## HfZr2N3 in P-6m2, +1% (0001) biaxial strain, out-of-plane dimension fixed
GGA-PBEsol results
average distance from each atom to its closest neighbor: 2.278 Å
minimum distance from Hf to its nearest neighbors: 2.272 Å
maximum first-shell bond length around hafnium: 2.275 Å

## Ti2Mo2SeTe7 in P3m1, using the W2Mo2SeTe7 cell parameters
rev-vdW-DF2 results
average distance from each atom to its closest neighbor: 2.707 Å
mean bond length between the Ti site and its 6 nearest neighbours: 2.710 Å

## LiCuAl2 in P-3m1, using the PdCuAl2 cell parameters
GGA-PBEsol results
average distance from each atom to its closest neighbor: 2.460 Å
mean bond length between the Li site and its 8 nearest neighbours: 2.628 Å

## PbFe2ZrO6 in R3, +2% uniaxial strain along [0001], other dimensions held
GGA-PBE results
average distance from each atom to its closest neighbor: 2.030 Å
minimum distance from Fe to its nearest neighbors: 1.928 Å
maximum first-shell bond length around iron: 2.193 Å

## WCrO6 in P21/m, +3% (001) biaxial strain, out-of-plane dimension fixed
rev-vdW-DF2 results
average distance from each atom to its closest neighbor: 1.736 Å
minimum distance from O to its nearest neighbors: 1.587 Å
maximum first-shell bond length around oxygen: 2.018 Å

## Ti3V3Al2C4 in P3m1, on the lattice of Ti3Ta3Al2C4
r²SCAN results
average distance from each atom to its closest neighbor: 2.240 Å
mean first-shell distance at the V site: 2.111 Å

## WMo5N6 in C2/m, +2% uniaxial strain along [010], other dimensions held
GGA-PBEsol results
average distance from each atom to its closest neighbor: 2.162 Å
minimum distance from W to its nearest neighbors: 2.156 Å
maximum first-shell bond length around tungsten: 2.163 Å

## GeSc2SeTe3, sheet
GGA-PBEsol results
average distance from each atom to its closest neighbor: 2.779 Å
z_max − z_min of the atomic positions: 10.65 Å
a-axis length: 3.961 Å
mean bond length between the Sc site and its 6 nearest neighbours: 2.888 Å

## Sc5In2N7 in R-3m, +2.25% (0001) biaxial strain, out-of-plane dimension fixed
GGA-PBE results
average distance from each atom to its closest neighbor: 2.306 Å
minimum distance from N to its nearest neighbors: 2.285 Å
maximum first-shell bond length around nitrogen: 2.368 Å

## In3AlN3Sb in Pmm2, +3.6% shear deformation between [100] and [001]
GGA-PBEsol results
average distance from each atom to its closest neighbor: 2.135 Å
minimum distance from Al to its nearest neighbors: 1.935 Å
maximum first-shell bond length around aluminum: 1.935 Å

## InScO3 in P63/mmc, on the lattice of InGaO3
GGA-PBEsol results
average distance from each atom to its closest neighbor: 2.013 Å
mean bond length between the Sc site and its 5 nearest neighbours: 1.966 Å

## InGaSSe, sheet, biaxial strain ε∥ = +1%
r²SCAN results
average distance from each atom to its closest neighbor: 2.512 Å
z_max − z_min of the atomic positions: 4.958 Å
minimum distance from Ga to its nearest neighbors: 2.419 Å
maximum first-shell bond length around gallium: 2.624 Å

## cubic Cs3Sb in Fm-3m, +2.4% biaxial strain in the (110) plane, other dimensions held
GGA-PBE results
average distance from each atom to its closest neighbor: 4.075 Å
minimum distance from Sb to its nearest neighbors: 4.070 Å
maximum first-shell bond length around antimony: 4.156 Å

## InAlN2 in P3m1, using the ScAlN2 cell parameters
GGA-PBEsol results
average distance from each atom to its closest neighbor: 1.931 Å
mean bond length between the In site and its 4 nearest neighbours: 2.073 Å

## stannic sulfide, sheet, biaxial strain ε∥ = +3%
GGA-PBE results
average distance from each atom to its closest neighbor: 2.629 Å
z_max − z_min of the atomic positions: 2.881 Å
minimum distance from Sn to its nearest neighbors: 2.629 Å
maximum first-shell bond length around tin: 2.629 Å

## Pd2Cu2InSnBi2 in P3m1, +3.38% shear strain between [1-100] and [0001]
r²SCAN results
average distance from each atom to its closest neighbor: 2.670 Å
minimum distance from Bi to its nearest neighbors: 2.725 Å
maximum first-shell bond length around bismuth: 2.864 Å

## Sc2BiAlO6 in R3, on the lattice of Sc2InAlO6
DFT-LDA results
average distance from each atom to its closest neighbor: 1.951 Å
mean bond length between the Bi site and its 6 nearest neighbours: 2.352 Å

## TiV2NbO8 in Cmm2, +4.5% shear deformation between [001] and [100]
GGA-PBE results
average distance from each atom to its closest neighbor: 1.915 Å
minimum distance from Ti to its nearest neighbors: 1.910 Å
maximum first-shell bond length around titanium: 2.140 Å

## SiMoN2F4 in Amm2, using the GeMoN2F4 cell parameters
PBE+D3(BJ) results
average distance from each atom to its closest neighbor: 1.715 Å
mean bond length between the Si site and its 4 nearest neighbours: 1.664 Å

## B19 MoIr in Pmma, +2% [010] uniaxial strain, lateral dimensions fixed
r²SCAN results
average distance from each atom to its closest neighbor: 2.729 Å
minimum distance from Mo to its nearest neighbors: 2.729 Å
maximum first-shell bond length around molybdenum: 2.817 Å

## TaWCr2P4 in Amm2, +2.25% shear strain between [100] and [010]
r²SCAN results
average distance from each atom to its closest neighbor: 2.363 Å
minimum distance from P to its nearest neighbors: 2.338 Å
maximum first-shell bond length around phosphorus: 2.510 Å

## Ba2ScTaO6 in P4/mmm, using the Ba2AlTaO6 cell parameters
GGA-PBEsol results
average distance from each atom to its closest neighbor: 2.113 Å
mean bond length between the Sc site and its 6 nearest neighbours: 2.022 Å

## TaMoSeTe3, sheet, +2% uniaxial strain in its plane, at right angles to a shortest lattice vector, other dimensions held
r²SCAN results
average distance from each atom to its closest neighbor: 2.667 Å
z_max − z_min of the atomic positions: 3.668 Å
minimum distance from Ta to its nearest neighbors: 2.549 Å
maximum first-shell bond length around tantalum: 2.798 Å

## InHgB2C2 in P-3m1, using the LiHgB2C2 cell parameters
rVV10 results
average distance from each atom to its closest neighbor: 1.995 Å
mean bond length between the In site and its 12 nearest neighbours: 2.806 Å